DFT results

AgBS2 in No. 122 / HSE06 / calculated min. direct gap 3.09 eV / calculated SOC-corrected band gap 2.95 eV
YTa3O6 in No. 189 / HSE06 / calculated min. direct gap 2.59 eV / calculated SOC-corrected band gap 1.98 eV
Cu2O in Cmce / r²SCAN+U / calculated min. direct gap 0.67 eV; vs expt.: Cu2O (Pn-3m): band gap = 2.17 eV (300 K, direct)
Cs5NiO2(O2)2 in No. 1 / r²SCAN+U / calculated min. direct gap 0.53 eV / calculated SOC-corrected band gap 0.52 eV
SrGa2O4 in No. 11 / r²SCANh / calculated min. direct gap 4.90 eV / density ρ 5.75 g/cc / energy relative to competing phases 57 meV atom⁻¹
zincblende TiC / HSE06 / calculated min. direct gap 1.11 eV / density ρ 3.84 g/cc; vs expt.: TiC (cubic, Fm-3m): density = 4.93 g/cm³ (293 K)
Tl2SrTiS4 in No. 121 / r²SCAN+rVV10 / calculated min. direct gap 2.16 eV
Ta2SiTe4 in No. 2 / HSE06 / calculated min. direct gap 0.65 eV
Ba3Sc2IrO9 in No. 164 / HSE06 / calculated min. direct gap 1.92 eV
Mg8ZnV6O24 in No. 82 / HSE06 / calculated min. direct gap 4.88 eV / density ρ 3.54 g/cc / energy relative to competing phases 15 meV atom⁻¹
chalcopyrite CdGeAs2 / HSE06 / calculated min. direct gap 0.44 eV / calculated SOC-corrected band gap 0.38 eV; vs expt.: band gap = 0.53 eV, band gap = 0.53 eV (0 K)
LiCu2VO4 in No. 31 / HSE06 / calculated min. direct gap 2.76 eV / density ρ 4.52 g/cc / energy relative to competing phases 51 meV atom⁻¹
MgAs2 in No. 98 / HSE06 / calculated min. direct gap 1.50 eV
Cd2Te3O8 in No. 15 / HSE06 / calculated min. direct gap 4.74 eV
CdAlSbTe in No. 160 / HSE06 / calculated min. direct gap 1.78 eV
BeZrN2 in No. 122 / r²SCAN / calculated min. direct gap 1.60 eV